Simulation summary

Sc2(SeO3)(SeO4)(TeO3) (P21/c) by r2SCAN+rVV10 -> rigidity modulus 29 GPa, elastic modulus 71 GPa
NaCl by DFT (r2SCAN) -> rigidity modulus 17 GPa, elastic modulus 42 GPa [experimental value: shear modulus = 14.5 GPa (rocksalt), Young's modulus = 41.07 GPa]
Zn2Ca6N (Fm-3m, no. 225) by DFT (r2SCAN) -> rigidity modulus 16 GPa, elastic modulus 42 GPa
VPrO3 (Pnma, no. 62) by DFT (r2SCAN) -> rigidity modulus 86 GPa, elastic modulus 224 GPa